formula & symmetry & case & functional & remark & result & experimental value \\
\hline
Ba2CaAs2 & Cmc21 & +3.6% (001) biaxial strain & DFT (PBEsol) & - & effective mass of electrons 0.37 m₀ & - \\
Ag3CuCl2Br2 & R-3m & at 4 GPa & PET-OMAD-S (machine-learned potential) & - & volume 19.1 A^3/atom & - \\
GeSSe & - & sheet & rSCAN & doubtful & ionization energy 6.16 eV & - \\
AgAuCu2In8 & P422 & - & DFT (PBE) & - & D(E) averaged from about 0.4 eV below to about 0.4 eV above EF 0.340 states/eV per atom & - \\
Sr2ZrRuO6 & I4/m & - & MACE-MPA-0 (machine-learned potential) & - & lowest optical phonon frequency at Γ (imaginary shown as negative) -44.46 cm-1 & - \\
ReAl6 & Cmcm & +0.8% [100] uniaxial strain & DFT (PBE) & - & lattice parameter along the a axis 7.690 Å; b-axis lattice constant 6.613 Å; lattice constant c 9.067 Å; volumetric mass density 5.015 g/cm³; mean distance to the closest neighbouring atom 2.587 Å; distance from rhenium to the closest atom in its first coordination shell 2.538 Å & unstrained ReAl6 (Cmcm): density 5.1 g/cm³ (X-ray) \\
ordered Ge1.5Sn1.5N4 & Pm & - & DFT (PBEsol) & - & volumetric mass density 5.648 g/cm³; mean distance to the closest neighbouring atom 1.899 Å; lattice parameter along the a axis 8.402 Å; b-axis lattice constant 3.251 Å; lattice constant c 8.434 Å; interaxial angle β in the conventional cell 118.9 deg & - \\
ScTiN2 & Pmmn & - & PET-OMat-S (machine-learned potential) & - & formation energy per atom -1.87 eV per atom & - \\
rock-salt GeC & Fm-3m & - & DFT (PBE) & - & D(E) averaged from about 0.2 eV below to about 0.2 eV above EF 0.398 states/eV per atom; mean Fermi speed 6.869 10⁵ m/s & - \\
ordered GaTe0.5Se0.5 & P-6m2 & -2.4% (0001) biaxial strain & DFT-LDA & without LO-TO splitting & highest phonon wavenumber at q = 0 (without LO–TO splitting) 309 cm-1 & - \\
GaTaC2 & P63mc & - & PBEsol+SOC & - & computed electronic band gap 0.40 eV & - \\
Co3Al5 & Pm & -1% (001) biaxial strain & PET-OMat-S (machine-learned potential) & - & E_strain 2.320 meV per atom; average in-plane stress (σxx + σyy)/2 (tensile > 0) -2.931 GPa & - \\
Ti2IrCu & P21/m & - & PET-OMat-S (machine-learned potential) & without LO-TO splitting & highest phonon wavenumber at q = 0 (without LO–TO splitting) 282 cm-1 & - \\
Ba3Y2O5F2 & I4/mmm & with the lattice vectors of Ba3In2O5F2 & DFT (PBEsol) & - & mean distance to the closest neighbouring atom 2.335 Å; average distance from the Y site to its 5 nearest neighbors 2.125 Å & - \\
MgBeSe4 & P21/c & - & DFT (PBE) & - & volume 20.1 A^3/atom & - \\
GePH6F & - & sheet & DFT (PBEsol) & doubtful & conduction band minimum below the vacuum level 3.06 eV & - \\